crystal & space group & method & static Kurtz–Perry coefficient d$_{KP}$ [pm/V] & maximum static SHG coefficient for parallel polarizations [pm/V] \\
\hline
tetragonal Cs$_{2}$PBr$_{5}$ & I4mm, tetragonal & r2SCAN, static, by perturbation theory & 1.52 & 2.79 \\